Simulation summary

MgO (magnesia), N–vacancy defect pair (N_O–V_Mg), charge -1, S = 1, approximately C2v symmetry / r2SCAN on HSE06 geometries / net spin on all the Mg atoms 0.06 electrons / net spin on all the N atoms 1.57 electrons / net spin on all the O atoms 0.38 electrons
beta-silicon nitride (space group P6₃/m, hexagonal), Mg–P defect pair (Mg_Si–P_Si), q = 0, S = 1/2, approximately C1 symmetry / HSE06 / net spin on all the Mg atoms 0.00 electrons / net spin on all the N atoms 0.99 electrons / net spin on all the P atoms 0.00 electrons / net spin on all the Si atoms 0.01 electrons
alpha-quartz silicon dioxide (space group P3₂21, trigonal), Mg–S defect pair (Mg_Si–S_O), q = +1, S = 1/2, approximately C1 symmetry / DD-PBE0 on HSE06 geometries (remark: this charge is never the stable one) / net spin on all the Mg atoms 0.00 electrons / net spin on all the O atoms 0.28 electrons / net spin on all the S atoms 0.71 electrons / net spin on all the Si atoms 0.01 electrons